Computed values

When an S atom (bonded to 2 Si and Co of the surface) of reacted COS (split into CO (on Co) and S (on Co and Si)) on clean Si-Co-Si trilayer-terminated CoSi₂(111) (adsorbate coverage of 0.91 per nm²) is calculated with RPBE ΔSCF on r2SCAN+rVV10 geometries (remark: its lab check passed, but had no case like this; other products may be lower), the S 2p3/2 binding energy (referenced to the Fermi level, calibrated to one measured line) is 161.32 eV.

We ran r2SCAN ΔSCF on r2SCAN+rVV10 geometries on an S atom (in SH; bonded to H, and to 3 Mo of the surface) of reacted H2S (split into SH (on Mo) and H (on Mo)) on Mo(110)-(2×1) with 0.5 ML of O in threefold hollow sites (adsorbate coverage of 0.89 per nm²) (remark: other products may be lower) and found that its S 2p3/2 binding energy (referenced to the Fermi level, calibrated to one measured line) is 162.10 eV.